Calculated properties

Calculations on Mn<sub>6</sub>SiGe (space group P4/mmm) with MACE-MPA-0 (machine-learned potential) yield a volume of 11.4 Å³ per atom.

Calculations on a neutral Nb-on-Mo antisite in Nb2MoSi2 (space group P4/mbm) (30-atom cell, from the pure elements) with DFT-PBEsol yield a formation energy of -0.44 eV.

Calculations on ScRh<sub>2</sub>Pt (space group P4/mmm) with PBEsol+DMFT yield a largest lasting moment of a d shell in the paramagnet of 0.091 μB and a largest instantaneous moment of a d shell of 1.232 μB.

With rev-vdW-DF2, we obtain for Nb2MoWSe8 (space group Pm) a volume of 21.0 Å³ per atom.